A 2D sheet of rhombohedral ordered Zr$_{0.75}$Ti$_{0.25}$S$_2$ (R$\bar{3}$m) (1L) was studied in r²SCAN+rVV10, where its cleavage energy equals 0.26 J/m2.
A 2D sheet of rhombohedral H1 Se2 Ta1 (R3m) (3-layer stack) was studied in LDA, where its cleavage energy equals 0.19 J/m2.
A sheet of Lu2CAt2 (P-3m1) (3 layers) was studied in rVV10, where its cleavage energy equals 0.40 J/m2.
Within r²SCAN+rVV10, a 2D sheet of monoclinic Bi2 F8 Ni1 (C2/m) (1L) (remark: not the ground state) is found to have a cleavage energy of 0.38 J/m2.
Within rev-vdW-DF2, a 2D sheet of orthorhombic vanadium(IV) sulfide (Cmce) (3-layer stack) is found to have a cleavage energy of 0.43 J/m2.
Within r²SCAN+D3(BJ), a sheet of WMoS2Te2 (Pm) (2 layers) is found to have a cleavage energy of 0.63 J/m2.
Within HSE06+D3, a sheet of LaHCl2 (R3m) (2 layers) is found to have a cleavage energy of 0.17 J/m2.
A 2D sheet of trigonal Bi2 Pb2 S5 (P$\bar{3}$m1) (2-layer stack) was studied in rev-vdW-DF2, where its cleavage energy equals 0.29 J/m2.
A 2D sheet of monoclinic Co1 I1 Te1 (C2/m) (3-layer stack) was studied in r²SCAN+rVV10, where its cleavage energy equals 0.31 J/m2.
A sheet of NbMo2Se6 (Cm) (2 layers) was studied in r²SCAN+D3(BJ), where its cleavage energy equals 0.52 J/m2.
A 2D sheet of monoclinic Se2 Te1 (C2) (1L) was studied in r²SCAN+D3(BJ)+SOC, where its cleavage energy equals 0.35 J/m2.
A 2D sheet of monoclinic S4 Te1 Zr1 (P2/m) (1L) was studied in MACE-MPA-0+D3(BJ) (machine-learned potential), where its cleavage energy equals 0.28 J/m2.